Computed values

With r2SCAN+rVV10, we obtain for monoclinic In2Ge2ScGaTe6 in No. 5 (remark: doubtful: the cell and its end members may not have kept one structure) a mixing energy relative to InGeGaTe3 and InGeScTe3 in the Imm2 structure of -7.631 meV per atom.